crystal  space group  system  functional  remark  electric dipole moment of one repeat length of step (positive for work function change ΔΦ < 0) [D]
nickel monoaluminide  Pm3̄m, No. 221  [11̄0] step on the (110) surface, unreconstructed, one layer high, from the vicinal (3 3 -1) surface with terraces 8.6 Å wide, second lowest-energy edge termination in PBEsol at midway chemical potentials, whose least coordinated atom is Ni with 7 neighbours, with 0.5 fewer Al atoms per period than the crystal and its terraces would have  RPBE on rescaled PBEsol geometries  rough, as it depends on the slab's thickness; such dipoles came out smaller than the few measured ones  0.121
ruthenium aluminide  Pm3̄m, No. 221  step running parallel to [011] on Al-terminated (100) terraces, unreconstructed, one layer high, from the vicinal (5 -1 1) surface with terraces 10.5 Å wide, third lowest-energy edge termination in PBEsol at midway chemical potentials, whose least coordinated atom is Al with 7 neighbours, with 1 fewer Al atom per period than the crystal and its terraces would have  LDA on rescaled PBEsol geometries  such dipoles came out smaller than the few measured ones  -0.925
rhodium  Fm3̄m, No. 225  type-B ledge (close-packed, with a triangular microfacet as its riser) on the (111)-oriented surface, unreconstructed, one layer high, from the vicinal (553) surface with terraces 10.0 Å wide  RPBE on rescaled PBEsol geometries  such dipoles came out smaller than the few measured ones  0.187
scandium trialuminide  -  type-B ledge (close-packed, with a triangular microfacet as its riser) on the (111)-oriented surface, L12 structure, unreconstructed, one layer high, from the vicinal (221) surface with terraces 8.3 Å wide, lowest-energy edge termination in PBEsol at midway chemical potentials, whose least coordinated atom is Sc with 7 neighbours, with 0.33 more Sc atoms per period than the crystal and its terraces would have  LDA on rescaled PBEsol geometries  such dipoles came out smaller than the few measured ones  0.499
TiN  Fm-3m  step along [011] on the (100) surface, unreconstructed, one layer high, from the vicinal (9 -1 1) surface with terraces 13.4 Å wide, lowest-energy edge termination in PBEsol at midway chemical potentials, whose least coordinated atom is N with 3 neighbours, with 0.5 more N atoms per period than the crystal and its terraces would have  RPBE on rescaled PBEsol geometries  such dipoles came out smaller than the few measured ones  -0.640
molybdenum disilicide  -  [11̄1] step on the (110) surface, C11b structure, unreconstructed, one layer high, from the vicinal (3 2 -1) surface with terraces 9.8 Å wide, second lowest-energy edge termination in PBEsol at midway chemical potentials, whose least coordinated atom is Si with 5 neighbours, with 1 more Si atom per period than the crystal and its terraces would have  DFT-PBEsol  such dipoles came out smaller than the few measured ones  -0.578
tantalum  Im3̄m, No. 229  [001] step on the (110) surface, unreconstructed, one layer high, from the vicinal (310) surface with terraces 4.6 Å wide  RPBE on rescaled PBEsol geometries  such dipoles came out smaller than the few measured ones  0.441
aluminum  Fm3̄m, No. 225  open step edge parallel to [112̄] between (111) terraces, unreconstructed, one layer high, from the vicinal (243) surface with terraces 8.5 Å wide  RPBE on rescaled PBEsol geometries  such dipoles came out smaller than the few measured ones  -0.107
Ru  P63/mmc  close-packed steps (A and B in turn) on the (0001) surface, unreconstructed, one layer high, from the vicinal (01-19) surface with terraces 10.5 Å wide, mean of two alternating steps  RPBE on rescaled PBEsol geometries  such dipoles came out smaller than the few measured ones  0.183
cobalt disilicide  -  open step edge parallel to [112̄] between (111) terraces, fluorite structure, unreconstructed, terrace ending in a whole Si-Co-Si layer, one layer high, from the vicinal (132) surface with terraces 7.5 Å wide, second lowest-energy edge termination in PBEsol at midway chemical potentials, whose least coordinated atom is Si with 5 neighbours, stoichiometric  RPBE on rescaled PBEsol geometries  such dipoles came out smaller than the few measured ones  0.366
nickel disilicide  -  type-B ledge (close-packed, with a triangular microfacet as its riser) on the (111)-oriented surface, fluorite structure, unreconstructed, terrace ending in a whole Si-Ni-Si layer, one layer high, from the vicinal (553) surface with terraces 14.3 Å wide, lowest-energy edge termination in PBEsol at midway chemical potentials, whose least coordinated atom is Ni with 6 neighbours, stoichiometric  RPBE on rescaled PBEsol geometries  rough, as it depends on the slab's thickness; such dipoles came out smaller than the few measured ones  -0.102
Cu  Fm-3m  step along [1-12] on the (110) surface, unreconstructed, one layer high, from the vicinal (11 9 -1) surface with terraces 10.3 Å wide  RPBE on rescaled PBEsol geometries  rough, as it depends on the slab's thickness; such dipoles came out smaller than the few measured ones  0.008
tungsten disilicide  -  [11̄0] step on the (110) surface, C11b structure, unreconstructed, one layer high, from the vicinal (1 1 -1) surface with terraces 7.8 Å wide, third lowest-energy edge termination in PBEsol at midway chemical potentials, whose least coordinated atom is W with 5 neighbours, with 1 fewer Si atom per period than the crystal and its terraces would have  r²SCAN+rVV10 on rescaled PBEsol geometries  such dipoles came out smaller than the few measured ones  0.370
Mo  Im-3m  step along [01-1] (that of faces tilted towards (111)) on the (211) surface, unreconstructed, one layer high, from the vicinal (533) surface with terraces 14.4 Å wide  DFT-PBEsol  rough, as it depends on the slab's thickness; such dipoles came out smaller than the few measured ones  0.109